AgSbZn in P4/nmm, No. 129 | PET-OMat-S (machine-learned potential) | elastic constant C11 78.85 GPa | elastic constant C12 33.46 GPa | elastic constant C13 62.73 GPa | elastic constant C33 85.27 GPa | elastic constant C44 -2.15 GPa
GeLi2STe2 in P3m1, No. 156 | PET-OMat-S (machine-learned potential) | elastic constant C11 51.08 GPa | elastic constant C12 58.03 GPa | elastic constant C13 17.98 GPa | elastic constant C33 57.74 GPa | elastic constant C44 19.33 GPa
AlNaS2 in P-4m2, No. 115 | PET-OMAD-S (machine-learned potential) | elastic constant C11 91.40 GPa | elastic constant C12 10.71 GPa | elastic constant C13 31.80 GPa | elastic constant C33 81.35 GPa | elastic constant C44 -1.67 GPa
AuMoRu in I4mm, No. 107 | HSE12s (remark: doubtful: the cell is unstable against strain in DFT) | elastic constant C11 236.0 GPa | elastic constant C12 336.8 GPa | elastic constant C13 195.5 GPa | elastic constant C33 251.7 GPa | elastic constant C44 121.4 GPa
AgNiZr2 in Fm-3m, No. 225 | PET-OMat-S (machine-learned potential) | elastic constant C11 118.9 GPa | elastic constant C12 119.7 GPa | elastic constant C44 25.00 GPa
Al2CuW in I4/mmm, No. 139 | MACE-MPA-0 (machine-learned potential) | elastic constant C11 192.8 GPa | elastic constant C12 198.4 GPa | elastic constant C13 111.2 GPa | elastic constant C33 300.8 GPa | elastic constant C44 68.24 GPa
Ba2RuSe6Sr in I4/m, No. 87 | DFT (PBEsol) (remark: doubtful: the cell is unstable against strain in DFT) | elastic constant C11 50.69 GPa | elastic constant C12 76.14 GPa | elastic constant C13 25.02 GPa | elastic constant C33 103.6 GPa | elastic constant C44 6.68 GPa
CuTi4 in I4/m, No. 87 | DFT (PBEsol) (remark: doubtful: the cell is unstable against strain in DFT) | elastic constant C11 88.57 GPa | elastic constant C12 176.4 GPa | elastic constant C13 102.4 GPa | elastic constant C33 184.3 GPa | elastic constant C44 55.66 GPa
AsGa3N4 in R3m | PET-OMat-S (machine-learned potential) | elastic constant C11 193.3 GPa | elastic constant C12 144.1 GPa | elastic constant C13 63.72 GPa | elastic constant C33 155.3 GPa | elastic constant C44 -105.5 GPa
C3Ge5 in R3m, No. 160 | PET-OMAD-S (machine-learned potential) | elastic constant C11 224.7 GPa | elastic constant C12 82.48 GPa | elastic constant C13 22.15 GPa | elastic constant C33 115.4 GPa | elastic constant C44 -13.96 GPa
AcCsOSe in R3m, No. 160 | DFT (PBEsol) (remark: doubtful: the cell is unstable against strain in DFT) | elastic constant C11 81.67 GPa | elastic constant C12 31.10 GPa | elastic constant C13 5.59 GPa | elastic constant C33 53.68 GPa | elastic constant C44 -7.40 GPa
BLiPt2 in P-3m1, No. 164 | DFT (r2SCAN) (remark: doubtful: the cell is unstable against strain in DFT) | elastic constant C11 90.86 GPa | elastic constant C12 99.78 GPa | elastic constant C13 72.48 GPa | elastic constant C33 136.3 GPa | elastic constant C44 25.55 GPa
AgAsPd2 in Fm-3m, No. 225 | MACE-MPA-0 (machine-learned potential) | elastic constant C11 134.0 GPa | elastic constant C12 121.6 GPa | elastic constant C44 -1.91 GPa
In2PdRh in Fm-3m, No. 225 | PET-OMAD-S (machine-learned potential) | elastic constant C11 140.8 GPa | elastic constant C12 147.1 GPa | elastic constant C44 69.12 GPa
MgTa2Ti in P4/mmm, No. 123 | MACE-MPA-0 (machine-learned potential) | elastic constant C11 218.8 GPa | elastic constant C12 54.03 GPa | elastic constant C13 86.49 GPa | elastic constant C33 169.3 GPa | elastic constant C44 71.71 GPa
TaPt in P4/mmm | EAM (force field) (remark: doubtful: it relaxed to a cell whose proportions differ from the given one's by over 8%) | elastic constant C11 350.8 GPa | elastic constant C12 91.95 GPa | elastic constant C13 151.4 GPa | elastic constant C33 243.7 GPa | elastic constant C44 40.60 GPa
N2Zn2Zr in P-3m1, No. 164 | PET-OMAD-S (machine-learned potential) (remark: doubtful: the cell is unstable against strain in DFT) | elastic constant C11 300.8 GPa | elastic constant C12 96.63 GPa | elastic constant C13 51.70 GPa | elastic constant C33 326.0 GPa | elastic constant C44 -133.1 GPa
ordered Hf0.5Zr0.5Hg in P4mm, No. 99 | hybrid DFT (HSE06) (remark: doubtful: the cell is unstable against strain in DFT) | elastic constant C11 76.71 GPa | elastic constant C12 152.1 GPa | elastic constant C13 90.78 GPa | elastic constant C33 132.0 GPa | elastic constant C44 50.60 GPa
PdFeOTe in P4/nmm | MACE-MPA-0 (machine-learned potential) | elastic constant C11 173.8 GPa | elastic constant C12 117.4 GPa | elastic constant C13 49.30 GPa | elastic constant C33 104.3 GPa | elastic constant C44 5.63 GPa | Poisson's ratio (Hill average) 0.385
Zn3InGaSe6 in R3m | MACE-MPA-0 (machine-learned potential) | elastic constant C11 60.11 GPa | elastic constant C12 34.12 GPa | elastic constant C13 1.71 GPa | elastic constant C33 14.95 GPa | elastic constant C44 -10.02 GPa
CHfSiSn in R3m, No. 160 | PET-OMat-S (machine-learned potential) (remark: doubtful: the cell is unstable against strain in DFT) | elastic constant C11 140.3 GPa | elastic constant C12 66.57 GPa | elastic constant C13 51.48 GPa | elastic constant C33 269.3 GPa | elastic constant C44 -56.25 GPa
AgAuInSn in I-4m2, No. 119 | MACE-MPA-0 (machine-learned potential) | elastic constant C11 72.16 GPa | elastic constant C12 63.96 GPa | elastic constant C13 54.93 GPa | elastic constant C33 73.27 GPa | elastic constant C44 -7.84 GPa
CuRhZn2 in P4mm, No. 99 | PET-OMat-S (machine-learned potential) | elastic constant C11 119.3 GPa | elastic constant C12 127.1 GPa | elastic constant C13 112.4 GPa | elastic constant C33 188.2 GPa | elastic constant C44 57.93 GPa
H6OsY in R-3m, No. 166 | MACE-MPA-0 (machine-learned potential) (remark: doubtful: it relaxed to a cell whose proportions differ from the given one's by over 8%) | elastic constant C11 147.8 GPa | elastic constant C12 64.71 GPa | elastic constant C13 69.56 GPa | elastic constant C33 120.4 GPa | elastic constant C44 -7.42 GPa